Calculated properties

crystal  symmetry  case  method  remark  emission bandwidth at 300 K for hole capture by a center of charge +1 [eV]
Pb2ZrTiO6  R3m  interstitial Ni  r²SCAN with HSE06 band edges  further charges may be stable  0.63